Relaxed structures from a DFT study of interstitial vanadium (V, which isn't a vacancy) in Ge (Fd-3m)

They can include metastable forms and reference structures, such as a clean host or a free molecule. Learned potentials proposed many of the starting structures, and made any amorphous part.

A periodic cell (Ge256V, charge +2, net moment 3 μB), relaxed in HSE06:
257
Lattice="-11.372 11.372 11.372 11.372 -11.372 11.372 11.372 11.372 -11.372" pbc="T T T"
Ge 12.87 7.184 -7.184
Ge 9.933 9.961 -7.125
Ge 8.491 5.686 -5.686
V 11.371 5.686 -5.686
Ge 14.252 5.686 -5.686
Ge 11.372 8.567 -5.686
Ge 8.529 11.383 -5.684
Ge 5.686 14.216 -5.685
Ge 7.083 9.974 -4.279
Ge 7.097 4.247 -4.247
Ge 12.87 4.188 -4.188
Ge 9.873 7.184 -4.188
Ge 8.517 2.832 -2.832
Ge 14.286 2.771 -2.772
Ge 5.675 5.688 -2.844
Ge 11.372 5.686 -2.805
Ge 8.457 8.601 -2.771
Ge 5.673 11.384 -2.837
Ge 7.097 1.411 -1.411
Ge 12.779 1.398 -1.398
Ge 18.483 1.423 -1.423
Ge 9.933 4.247 -1.411
Ge 4.26 4.261 -1.42
Ge 15.66 4.279 -1.398
Ge 1.42 7.107 -1.421
Ge 7.083 7.093 -1.398
Ge 12.81 7.125 -1.411
Ge 4.26 9.949 -1.423
Ge 9.965 9.974 -1.398
Ge 1.424 12.792 -1.426
Ge 7.108 12.797 -1.423
Ge 4.266 15.633 -1.426
Ge 2.849 0.012 -0.012
Ge 8.531 -0.002 0.002
Ge 14.221 -0.012 0.012
Ge 19.903 0.002 -0.002
Ge 0.001 2.844 0
Ge 5.684 2.845 0.002
Ge 11.374 2.843 0.011
Ge 17.07 2.837 0.012
Ge 2.841 5.687 0
Ge 8.529 5.688 0.011
Ge 14.214 5.684 0.011
Ge -0.002 8.527 0
Ge 5.673 8.535 0.012
Ge 11.369 8.528 0.011
Ge 2.84 11.37 -0.002
Ge 8.522 11.384 0.012
Ge 5.687 14.217 -0.002
Ge 2.842 17.06 -0.011
Ge 1.406 -1.398 1.398
Ge 7.111 -1.423 1.423
Ge 12.79 -1.427 1.426
Ge 18.469 -1.411 1.411
Ge 4.263 1.425 1.423
Ge 9.947 1.42 1.426
Ge 15.635 1.423 1.425
Ge 1.42 4.265 1.421
Ge 7.105 4.261 1.426
Ge 12.793 4.265 1.43
Ge -1.421 7.106 1.421
Ge 4.259 7.104 1.427
Ge 9.95 7.107 1.431
Ge 1.424 9.946 1.42
Ge 7.108 9.949 1.425
Ge 4.274 12.783 1.411
Ge 1.438 15.619 1.411
Ge 2.914 -2.771 2.771
Ge 8.533 -2.842 2.842
Ge 14.212 -2.846 2.846
Ge 19.889 -2.832 2.832
Ge 0.002 0.011 2.843
Ge 5.698 0.012 2.837
Ge 11.373 0 2.844
Ge 17.056 0.002 2.846
Ge -2.841 2.845 2.846
Ge 2.844 2.848 2.842
Ge 8.531 2.846 2.846
Ge 14.216 2.842 2.848
Ge -0.001 5.686 2.842
Ge 5.686 5.687 2.844
Ge 11.372 5.686 2.849
Ge 2.84 8.526 2.846
Ge 8.527 8.53 2.848
Ge 14.212 8.526 2.846
Ge -0.003 11.361 2.844
Ge 5.687 11.37 2.845
Ge 2.854 14.203 2.832
Ge 0 17.058 2.805
Ge 18.469 -4.247 4.247
Ge 1.438 12.783 4.247
Ge -1.499 15.56 4.188
Ge 4.274 15.619 4.247
Ge 7.116 -4.265 4.265
Ge 12.79 -4.265 4.265
Ge 4.288 -1.398 4.279
Ge 9.951 -1.421 4.265
Ge 15.632 -1.42 4.261
Ge 1.421 1.43 4.265
Ge 7.112 1.426 4.268
Ge 12.792 1.421 4.265
Ge 18.477 1.426 4.261
Ge -1.422 4.267 4.265
Ge 4.265 4.265 4.265
Ge 9.95 4.265 4.267
Ge 15.637 4.265 4.265
Ge -4.266 7.107 4.265
Ge 1.421 7.104 4.265
Ge 7.106 7.107 4.265
Ge 12.793 7.107 4.267
Ge -1.422 9.941 4.265
Ge 4.266 9.946 4.261
Ge 9.951 9.951 4.265
Ge 7.111 12.792 4.261
Ge 8.535 -5.686 5.686
Ge 14.208 -5.686 5.686
Ge 5.696 -2.844 5.684
Ge 11.372 -2.842 5.686
Ge 17.047 -2.844 5.688
Ge 2.842 0.011 5.684
Ge 8.53 0 5.685
Ge 14.213 0 5.687
Ge 0 2.849 5.686
Ge 5.685 2.844 5.685
Ge 11.372 2.842 5.686
Ge -2.844 5.686 5.686
Ge 2.843 5.686 5.686
Ge 8.528 5.686 5.686
Ge 14.215 5.686 5.686
Ge -5.686 8.527 5.685
Ge -0.001 8.523 5.686
Ge 5.685 8.527 5.687
Ge 11.371 8.53 5.686
Ge -2.843 11.361 5.684
Ge 2.842 11.361 5.688
Ge 8.53 11.372 5.687
Ge -0.001 14.178 5.686
Ge 5.696 14.215 5.688
Ge 7.116 -7.107 7.107
Ge 12.79 -7.107 7.107
Ge 9.953 -4.265 7.107
Ge 15.627 -4.265 7.107
Ge 4.274 -4.247 7.125
Ge 1.438 -1.411 7.125
Ge 7.111 -1.42 7.111
Ge 12.792 -1.421 7.107
Ge -1.422 1.43 7.107
Ge 4.266 1.426 7.111
Ge 9.951 1.421 7.107
Ge 15.631 1.426 7.104
Ge -4.266 4.265 7.107
Ge 1.421 4.267 7.107
Ge 7.106 4.265 7.107
Ge 12.793 4.265 7.104
Ge -7.107 7.107 7.107
Ge -1.422 7.104 7.107
Ge 4.265 7.107 7.107
Ge 9.95 7.107 7.104
Ge -4.267 9.946 7.111
Ge 1.421 9.941 7.107
Ge 7.112 9.945 7.104
Ge -7.112 12.792 7.111
Ge -1.439 12.783 7.125
Ge 4.288 12.77 7.093
Ge 8.533 -8.53 8.53
Ge 14.212 -8.526 8.526
Ge 5.696 -5.689 8.528
Ge 11.371 -5.686 8.53
Ge 2.854 -2.832 8.54
Ge 8.531 -2.846 8.526
Ge 14.21 -2.842 8.53
Ge -0.003 0.011 8.528
Ge 5.687 0.002 8.526
Ge 11.37 0 8.527
Ge -2.845 2.848 8.53
Ge 2.84 2.846 8.526
Ge 8.527 2.842 8.524
Ge 14.212 2.846 8.526
Ge -5.687 5.687 8.527
Ge 0 5.686 8.53
Ge 5.686 5.685 8.527
Ge 11.371 5.686 8.523
Ge -2.841 8.526 8.526
Ge 2.844 8.524 8.53
Ge 8.531 8.526 8.526
Ge -5.688 11.37 8.526
Ge 0.002 11.361 8.528
Ge 5.698 11.36 8.535
Ge 12.79 -9.946 9.945
Ge 9.953 -1.427 9.945
Ge 7.108 1.423 9.947
Ge 4.259 4.268 9.945
Ge 9.95 4.265 9.941
Ge -4.26 7.104 9.945
Ge 7.105 7.111 9.946
Ge 12.793 7.107 9.941
Ge -7.109 9.949 9.947
Ge 4.263 9.947 9.949
Ge 9.947 9.952 9.946
Ge 9.951 -7.107 9.951
Ge 7.111 -4.261 9.952
Ge 4.274 -1.411 9.961
Ge 1.424 1.426 9.952
Ge -1.421 4.265 9.951
Ge 1.42 7.107 9.951
Ge -1.425 9.946 9.952
Ge 8.53 -5.687 11.372
Ge 5.687 -2.846 11.374
Ge 2.84 0.002 11.374
Ge 8.522 -0.013 11.36
Ge -0.002 2.844 11.372
Ge 5.673 2.837 11.36
Ge 11.369 2.843 11.361
Ge -2.842 5.687 11.372
Ge 2.841 5.685 11.372
Ge 8.529 5.683 11.361
Ge -5.674 8.535 11.36
Ge 0.001 8.527 11.372
Ge 5.684 8.526 11.37
Ge 11.374 8.528 11.361
Ge 9.947 -9.946 12.792
Ge 7.112 -7.104 12.798
Ge 4.266 -4.261 12.798
Ge 1.424 -1.42 12.798
Ge 7.108 -1.425 12.795
Ge -1.419 1.426 12.799
Ge 4.26 1.423 12.795
Ge 9.965 1.398 12.77
Ge -4.261 4.261 12.792
Ge 1.42 4.265 12.793
Ge 7.083 4.279 12.77
Ge -7.084 7.093 12.77
Ge -1.421 7.107 12.793
Ge 4.26 7.111 12.792
Ge 9.933 7.125 12.783
Ge 8.457 2.771 14.143
Ge 5.685 -5.687 14.216
Ge 8.527 -2.848 14.214
Ge -0.002 0 14.216
Ge 5.673 -0.012 14.209
Ge -2.841 2.846 14.218
Ge 2.838 2.842 14.214
Ge -5.676 5.688 14.216
Ge -0.001 5.686 14.214
Ge 5.675 5.684 14.216
Ge 4.259 -1.427 15.64
Ge 1.42 1.421 15.637
Ge -1.419 4.265 15.637
Ge 4.255 4.265 15.637
Ge 7.083 1.398 15.651
Ge 2.841 0 17.057
Ge -0.001 2.842 17.058
Ge 5.675 2.843 17.056
Ge 1.42 -1.421 18.479
Ge -1.421 1.421 18.479
Ge 2.844 -2.842 19.896
Ge 0.001 0 19.899

A periodic cell (Ge256V, charge +2, net moment 3 μB), relaxed in r2SCAN:
257
Lattice="-11.352 11.352 11.352 11.352 -11.352 11.352 11.352 11.352 -11.352" pbc="T T T"
Ge 12.841 7.165 -7.165
Ge 9.915 9.943 -7.112
Ge 8.474 5.676 -5.676
V 11.351 5.676 -5.676
Ge 14.229 5.676 -5.676
Ge 11.351 8.553 -5.676
Ge 8.513 11.363 -5.673
Ge 5.675 14.191 -5.675
Ge 7.072 9.955 -4.271
Ge 7.083 4.239 -4.239
Ge 12.841 4.186 -4.187
Ge 9.862 7.165 -4.186
Ge 8.501 2.826 -2.826
Ge 14.255 2.772 -2.772
Ge 5.664 5.678 -2.838
Ge 11.351 5.676 -2.799
Ge 8.447 8.579 -2.772
Ge 5.664 11.363 -2.832
Ge 7.084 1.408 -1.409
Ge 12.756 1.397 -1.397
Ge 18.45 1.42 -1.421
Ge 9.915 4.239 -1.408
Ge 4.252 4.253 -1.417
Ge 15.63 4.271 -1.397
Ge 1.418 7.094 -1.418
Ge 7.072 7.081 -1.397
Ge 12.788 7.112 -1.408
Ge 4.253 9.931 -1.42
Ge 9.946 9.955 -1.397
Ge 1.422 12.769 -1.423
Ge 7.096 12.774 -1.42
Ge 4.258 15.605 -1.423
Ge 2.843 0.011 -0.011
Ge 8.516 -0.002 0.002
Ge 14.195 -0.012 0.011
Ge 19.868 0.002 -0.002
Ge 0 2.839 0
Ge 5.673 2.84 0.002
Ge 11.354 2.838 0.011
Ge 17.039 2.831 0.011
Ge 2.836 5.677 0
Ge 8.513 5.678 0.011
Ge 14.189 5.673 0.011
Ge -0.002 8.512 0
Ge 5.664 8.52 0.011
Ge 11.349 8.514 0.011
Ge 2.835 11.35 -0.002
Ge 8.507 11.363 0.011
Ge 5.677 14.192 -0.002
Ge 2.837 17.03 -0.011
Ge 1.404 -1.397 1.397
Ge 7.098 -1.421 1.421
Ge 12.767 -1.424 1.423
Ge 18.436 -1.409 1.409
Ge 4.255 1.422 1.421
Ge 9.929 1.417 1.423
Ge 15.607 1.42 1.422
Ge 1.417 4.257 1.419
Ge 7.093 4.253 1.424
Ge 12.77 4.257 1.428
Ge -1.419 7.094 1.419
Ge 4.252 7.091 1.423
Ge 9.933 7.094 1.428
Ge 1.422 9.928 1.417
Ge 7.096 9.931 1.423
Ge 4.267 12.76 1.409
Ge 1.436 15.591 1.408
Ge 2.903 -2.773 2.772
Ge 8.518 -2.837 2.837
Ge 14.186 -2.841 2.84
Ge 19.853 -2.826 2.826
Ge 0.002 0.011 2.838
Ge 5.687 0.011 2.832
Ge 11.352 0 2.84
Ge 17.025 0.002 2.84
Ge -2.836 2.841 2.84
Ge 2.838 2.842 2.837
Ge 8.516 2.84 2.841
Ge 14.19 2.837 2.842
Ge -0.001 5.676 2.837
Ge 5.675 5.677 2.84
Ge 11.351 5.676 2.844
Ge 2.835 8.511 2.84
Ge 8.512 8.515 2.842
Ge 14.187 8.511 2.841
Ge -0.003 11.341 2.838
Ge 5.677 11.35 2.84
Ge 2.849 14.178 2.826
Ge -0.001 17.028 2.799
Ge 18.435 -4.24 4.239
Ge 1.436 12.76 4.239
Ge -1.49 15.538 4.187
Ge 4.267 15.591 4.239
Ge 7.103 -4.258 4.258
Ge 12.767 -4.258 4.257
Ge 4.278 -1.397 4.271
Ge 9.933 -1.419 4.258
Ge 15.604 -1.418 4.253
Ge 1.418 1.427 4.258
Ge 7.099 1.423 4.261
Ge 12.769 1.418 4.258
Ge 18.445 1.423 4.253
Ge -1.419 4.259 4.257
Ge 4.257 4.257 4.258
Ge 9.933 4.257 4.26
Ge 15.609 4.257 4.258
Ge -4.258 7.094 4.258
Ge 1.418 7.092 4.257
Ge 7.094 7.094 4.258
Ge 12.77 7.094 4.26
Ge -1.419 9.924 4.258
Ge 4.258 9.928 4.253
Ge 9.933 9.933 4.258
Ge 7.099 12.769 4.253
Ge 8.52 -5.676 5.676
Ge 14.183 -5.676 5.676
Ge 5.686 -2.838 5.674
Ge 11.351 -2.838 5.676
Ge 17.016 -2.838 5.679
Ge 2.837 0.011 5.674
Ge 8.515 0 5.675
Ge 14.188 0 5.677
Ge -0.001 2.844 5.676
Ge 5.675 2.839 5.675
Ge 11.351 2.837 5.676
Ge -2.839 5.676 5.676
Ge 2.838 5.676 5.676
Ge 8.513 5.676 5.676
Ge 14.19 5.676 5.676
Ge -5.677 8.512 5.675
Ge -0.001 8.507 5.676
Ge 5.675 8.512 5.677
Ge 11.351 8.514 5.676
Ge -2.839 11.341 5.674
Ge 2.837 11.341 5.678
Ge 8.515 11.352 5.677
Ge -0.001 14.15 5.676
Ge 5.686 14.19 5.679
Ge 7.103 -7.095 7.094
Ge 12.767 -7.095 7.095
Ge 9.935 -4.258 7.095
Ge 15.599 -4.258 7.094
Ge 4.267 -4.24 7.113
Ge 1.436 -1.408 7.113
Ge 7.099 -1.418 7.099
Ge 12.769 -1.419 7.094
Ge -1.419 1.427 7.095
Ge 4.258 1.423 7.099
Ge 9.933 1.418 7.094
Ge 15.604 1.423 7.092
Ge -4.258 4.257 7.094
Ge 1.418 4.26 7.095
Ge 7.094 4.257 7.094
Ge 12.77 4.257 7.092
Ge -7.095 7.094 7.094
Ge -1.419 7.092 7.095
Ge 4.257 7.094 7.094
Ge 9.933 7.094 7.092
Ge -4.259 9.928 7.099
Ge 1.418 9.924 7.094
Ge 7.099 9.928 7.091
Ge 4.278 12.749 7.081
Ge -7.1 12.769 7.099
Ge -1.437 12.76 7.113
Ge 8.518 -8.515 8.515
Ge 14.186 -8.512 8.512
Ge 5.686 -5.679 8.514
Ge 11.351 -5.676 8.515
Ge 2.849 -2.826 8.526
Ge 8.516 -2.841 8.512
Ge 14.185 -2.837 8.515
Ge -0.003 0.011 8.514
Ge 5.677 0.002 8.512
Ge 11.35 0 8.513
Ge -2.84 2.842 8.515
Ge 2.835 2.841 8.512
Ge 8.512 2.837 8.51
Ge 14.187 2.84 8.511
Ge -5.677 5.677 8.513
Ge -0.001 5.676 8.515
Ge 5.675 5.675 8.513
Ge 11.351 5.676 8.508
Ge -2.836 8.511 8.512
Ge 2.838 8.509 8.515
Ge 8.516 8.511 8.511
Ge -5.679 11.35 8.512
Ge 0.002 11.341 8.514
Ge 5.687 11.34 8.52
Ge 12.767 -9.929 9.929
Ge 9.933 -7.095 9.933
Ge 7.099 -4.254 9.935
Ge 4.267 -1.409 9.943
Ge 9.936 -1.424 9.929
Ge 1.422 1.423 9.935
Ge 7.096 1.42 9.929
Ge -1.419 4.257 9.934
Ge 4.252 4.26 9.929
Ge 9.933 4.257 9.924
Ge -4.253 7.091 9.929
Ge 1.417 7.094 9.934
Ge 7.093 7.098 9.929
Ge 12.77 7.094 9.924
Ge -7.097 9.931 9.93
Ge -1.423 9.928 9.935
Ge 4.255 9.929 9.931
Ge 9.929 9.934 9.929
Ge 8.507 -0.012 11.341
Ge 5.664 2.831 11.341
Ge 11.349 2.838 11.341
Ge 8.513 5.673 11.341
Ge -5.665 8.52 11.341
Ge 11.354 8.514 11.341
Ge 8.515 -5.677 11.352
Ge 5.677 -2.841 11.354
Ge 2.835 0.002 11.354
Ge -0.002 2.839 11.352
Ge -2.837 5.677 11.352
Ge 2.836 5.675 11.352
Ge 0 8.512 11.352
Ge 5.673 8.511 11.35
Ge 9.946 1.397 12.749
Ge 7.072 4.271 12.749
Ge -7.074 7.081 12.749
Ge 9.929 -9.929 12.769
Ge 7.099 -7.092 12.775
Ge 4.258 -4.254 12.775
Ge 1.422 -1.418 12.775
Ge 7.096 -1.423 12.772
Ge -1.416 1.423 12.775
Ge 4.253 1.42 12.773
Ge -4.253 4.253 12.769
Ge 1.418 4.257 12.771
Ge -1.419 7.094 12.771
Ge 4.252 7.098 12.769
Ge 9.915 7.112 12.76
Ge 8.448 2.772 14.124
Ge 5.675 -5.677 14.191
Ge 8.512 -2.843 14.189
Ge -0.002 0 14.192
Ge 5.664 -0.012 14.184
Ge -2.836 2.84 14.192
Ge 2.833 2.837 14.189
Ge -5.666 5.678 14.19
Ge -0.001 5.676 14.189
Ge 5.664 5.673 14.19
Ge 4.252 -1.424 15.613
Ge 1.418 1.418 15.61
Ge 7.072 1.397 15.623
Ge -1.417 4.257 15.609
Ge 4.248 4.257 15.61
Ge 2.836 0 17.027
Ge -0.001 2.837 17.028
Ge 5.664 2.838 17.026
Ge 1.417 -1.419 18.446
Ge -1.419 1.418 18.446
Ge 2.838 -2.837 19.862
Ge 0 0 19.864

A periodic cell (Ge256V, charge +1, net moment 4 μB), relaxed in r2SCAN:
257
Lattice="-11.352 11.352 11.352 11.352 -11.352 11.352 11.352 11.352 -11.352" pbc="T T T"
Ge 9.919 9.932 -7.108
Ge 8.477 5.676 -5.676
V 11.351 5.676 -5.676
Ge 14.225 5.676 -5.676
Ge 11.351 8.54 -5.676
Ge 8.514 11.356 -5.676
Ge 5.676 14.19 -5.676
Ge 7.074 9.95 -4.268
Ge 7.083 4.25 -4.244
Ge 12.844 4.197 -4.183
Ge 9.858 7.155 -4.183
Ge 8.503 2.837 -2.828
Ge 14.248 2.782 -2.779
Ge 5.663 5.677 -2.835
Ge 11.351 5.676 -2.802
Ge 8.454 8.57 -2.779
Ge 5.665 11.362 -2.834
Ge 7.088 1.415 -1.412
Ge 12.759 1.402 -1.399
Ge 18.449 1.419 -1.42
Ge 9.919 4.25 -1.408
Ge 4.25 4.256 -1.415
Ge 15.63 4.269 -1.398
Ge 1.417 7.095 -1.418
Ge 7.073 7.083 -1.398
Ge 12.784 7.102 -1.408
Ge 4.253 9.933 -1.42
Ge 9.943 9.95 -1.399
Ge 7.095 12.774 -1.42
Ge 4.261 15.608 -1.426
Ge 2.841 0.01 -0.01
Ge 8.515 0.001 0.001
Ge 14.193 -0.011 0.01
Ge -0.001 2.838 0.001
Ge 5.673 2.841 0.002
Ge 11.35 2.839 0.008
Ge 17.038 2.833 0.011
Ge 2.833 5.676 0.003
Ge 8.51 5.677 0.012
Ge 14.192 5.675 0.012
Ge -0.001 8.514 0.001
Ge 5.664 8.519 0.011
Ge 11.352 8.513 0.008
Ge 2.836 11.353 -0.001
Ge 8.509 11.362 0.01
Ge 5.677 14.193 -0.002
Ge 2.84 17.029 -0.012
Ge 7.097 -1.419 1.42
Ge 12.767 -1.423 1.423
Ge 4.256 1.422 1.42
Ge 9.93 1.418 1.423
Ge 15.608 1.419 1.422
Ge 21.282 1.419 1.418
Ge 1.416 4.257 1.421
Ge 7.09 4.256 1.426
Ge 12.771 4.256 1.425
Ge -1.418 7.095 1.421
Ge 4.251 7.093 1.425
Ge 9.932 7.095 1.425
Ge 1.42 9.932 1.418
Ge 7.095 9.933 1.422
Ge 4.263 12.767 1.412
Ge 1.432 15.602 1.408
Ge 8.517 -2.837 2.837
Ge 14.187 -2.841 2.84
Ge -0.001 0.004 2.839
Ge 5.685 0.01 2.834
Ge 11.352 0 2.84
Ge 17.026 -0.001 2.839
Ge -2.836 2.838 2.841
Ge 2.837 2.839 2.838
Ge 8.515 2.841 2.841
Ge 14.19 2.837 2.841
Ge -0.001 5.676 2.839
Ge 5.672 5.676 2.842
Ge 11.351 5.676 2.841
Ge -2.838 8.512 2.838
Ge 2.834 8.514 2.841
Ge 8.512 8.515 2.841
Ge 14.188 8.511 2.841
Ge -0.001 11.348 2.839
Ge 5.677 11.353 2.839
Ge 2.847 14.189 2.828
Ge -0.001 17.028 2.802
Ge 1.431 12.772 4.244
Ge -1.494 15.549 4.183
Ge 4.267 15.602 4.244
Ge 1.493 18.507 4.183
Ge 7.1 -4.257 4.257
Ge 12.768 -4.258 4.257
Ge 4.276 -1.402 4.268
Ge 9.933 -1.419 4.258
Ge 15.604 -1.418 4.255
Ge 1.418 1.422 4.258
Ge 7.099 1.423 4.26
Ge 12.769 1.419 4.258
Ge 18.446 1.419 4.255
Ge -1.419 4.258 4.258
Ge 4.254 4.257 4.259
Ge 9.932 4.258 4.259
Ge 15.61 4.257 4.258
Ge -4.256 7.095 4.259
Ge 1.417 7.094 4.258
Ge 7.093 7.095 4.258
Ge 12.77 7.094 4.259
Ge -1.419 9.93 4.258
Ge 4.257 9.932 4.255
Ge 9.933 9.933 4.258
Ge 7.099 12.77 4.255
Ge 8.517 -5.676 5.676
Ge 14.186 -5.676 5.676
Ge 5.683 -2.839 5.677
Ge 11.351 -2.839 5.676
Ge 17.019 -2.839 5.675
Ge 2.836 0.004 5.676
Ge 8.515 0 5.676
Ge 14.187 0 5.676
Ge -0.001 2.84 5.676
Ge 5.674 2.838 5.676
Ge 11.351 2.839 5.676
Ge -2.837 5.676 5.676
Ge 2.836 5.676 5.676
Ge 8.512 5.676 5.676
Ge 14.191 5.676 5.676
Ge -5.676 8.514 5.676
Ge -0.001 8.512 5.676
Ge 5.674 8.514 5.676
Ge 11.351 8.513 5.676
Ge -2.838 11.348 5.676
Ge 2.836 11.348 5.676
Ge 8.515 11.352 5.676
Ge -0.001 14.164 5.676
Ge 5.683 14.191 5.675
Ge 7.1 -7.096 7.095
Ge 12.768 -7.094 7.095
Ge 9.934 -4.258 7.095
Ge 15.602 -4.257 7.095
Ge 4.267 -4.25 7.108
Ge 1.431 -1.42 7.108
Ge 7.099 -1.418 7.097
Ge 12.769 -1.419 7.094
Ge -1.419 1.422 7.094
Ge 4.257 1.419 7.097
Ge 9.933 1.419 7.094
Ge 15.604 1.423 7.092
Ge -4.256 4.257 7.093
Ge 1.417 4.258 7.094
Ge 7.093 4.257 7.094
Ge 12.77 4.258 7.093
Ge -7.094 7.095 7.094
Ge -1.419 7.094 7.094
Ge 4.254 7.095 7.093
Ge 9.932 7.094 7.093
Ge -4.258 9.932 7.097
Ge 1.418 9.93 7.094
Ge 7.099 9.929 7.092
Ge -1.433 12.772 7.108
Ge 4.276 12.754 7.084
Ge 8.517 -8.515 8.515
Ge 14.187 -8.511 8.512
Ge 5.687 -5.677 8.517
Ge 11.351 -5.676 8.515
Ge 2.847 -2.837 8.524
Ge 8.516 -2.841 8.512
Ge 14.186 -2.837 8.515
Ge -0.001 0.004 8.513
Ge 5.677 -0.001 8.513
Ge 11.351 0 8.512
Ge -2.838 2.839 8.514
Ge 2.834 2.838 8.511
Ge 8.512 2.837 8.51
Ge 14.188 2.841 8.511
Ge -5.674 5.676 8.51
Ge -0.001 5.676 8.513
Ge 5.672 5.675 8.51
Ge 11.351 5.676 8.51
Ge -2.836 8.514 8.511
Ge 2.837 8.512 8.514
Ge 8.515 8.511 8.511
Ge -0.001 11.348 8.513
Ge 5.685 11.341 8.518
Ge -5.678 11.353 8.513
Ge 12.767 -9.929 9.928
Ge 9.933 -7.095 9.934
Ge 7.101 -4.256 9.937
Ge 4.263 -1.415 9.94
Ge 9.935 -1.423 9.928
Ge 1.42 1.419 9.934
Ge 7.095 1.419 9.93
Ge 12.772 1.418 9.929
Ge -1.418 4.257 9.931
Ge 4.251 4.259 9.927
Ge 9.932 4.256 9.927
Ge -4.252 7.093 9.927
Ge 1.416 7.095 9.931
Ge 7.09 7.096 9.926
Ge 12.771 7.095 9.927
Ge -7.096 9.933 9.93
Ge -1.422 9.932 9.934
Ge 4.256 9.93 9.932
Ge 9.93 9.933 9.929
Ge 8.509 -0.011 11.342
Ge 5.664 2.833 11.341
Ge 11.352 2.839 11.344
Ge -2.835 5.676 11.349
Ge 2.833 5.675 11.349
Ge 8.51 5.675 11.34
Ge -5.666 8.519 11.341
Ge 5.673 8.511 11.35
Ge 11.35 8.513 11.344
Ge 8.517 -5.677 11.355
Ge 5.677 -2.841 11.354
Ge 2.836 -0.001 11.353
Ge -0.001 2.838 11.351
Ge -0.001 8.514 11.351
Ge 8.515 11.351 11.351
Ge 7.073 4.269 12.75
Ge -7.074 7.083 12.749
Ge 7.1 -7.093 12.776
Ge 4.261 -4.256 12.778
Ge 1.42 -1.418 12.775
Ge 7.095 -1.422 12.772
Ge -1.417 1.423 12.775
Ge 4.253 1.419 12.772
Ge 9.943 1.402 12.751
Ge -4.251 4.256 12.767
Ge 1.417 4.257 12.769
Ge -1.419 7.095 12.769
Ge 4.25 7.096 12.767
Ge 9.919 7.102 12.76
Ge 7.088 9.937 12.764
Ge -9.945 9.95 12.751
Ge 8.454 2.782 14.131
Ge -8.456 8.57 14.131
Ge 5.678 -5.677 14.194
Ge -0.001 0 14.192
Ge 5.665 -0.011 14.186
Ge -2.836 2.841 14.191
Ge 2.834 2.837 14.189
Ge -5.665 5.677 14.187
Ge -0.001 5.676 14.189
Ge 5.663 5.675 14.187
Ge 8.503 8.515 14.18
Ge 4.252 -1.423 15.612
Ge 1.417 1.419 15.61
Ge 7.074 1.402 15.62
Ge -1.418 4.258 15.609
Ge 4.25 4.256 15.609
Ge 7.083 7.102 15.596
Ge 2.835 0 17.028
Ge -0.001 2.838 17.028
Ge 5.667 2.839 17.029
Ge 1.417 -1.419 18.446
Ge -1.419 1.419 18.446
Ge 4.252 1.418 18.449
Ge 2.838 -2.837 19.862
Ge 0 0 19.864
